Simulation summary

| Formula | Symmetry | Theory | Longitudinal speed of sound in a polycrystal [km/s] | Transverse speed of sound in a polycrystal [km/s] | Elastic Debye temperature [K] |
|---|---|---|---|---|---|
| RhSi$_{2}$ | Fm-3m, No. 225 | PET-OMAD-S (machine-learned potential) | 5.997 | 2.452 | 335.9 |
| ordered In$_{0.25}$Al$_{0.75}$P$_{0.5}$Sb$_{0.5}$ | C2, No. 5 | DFT (PBEsol) | 5.172 | 2.859 | 322.1 |